First-principles data

According to DFT-r2SCAN, Heusler Co2TiAl in Fm-3m (remark: metallic, and in good metals electrons carry most of the heat) has a Pugh's ductility index (B/G) of 1.41, a vl of 7.19 km s⁻¹, a speed of sound (transverse waves) of 4.34 km s⁻¹, a mean sound velocity vm of 4.80 km s⁻¹, a Debye temperature of 618 K and a minimum lattice thermal conductivity of 1.7 W/m-K.

According to r2SCAN + SOC, NH₄CsI₂ in #141 has a valence-band spin splitting of 0.00 meV, a valence-band spin-splitting coefficient α of 0.00 eV Å, a spin splitting of the conduction band of 0.00 meV and a k-linear conduction-band spin-splitting coefficient of 0.00 eV Å.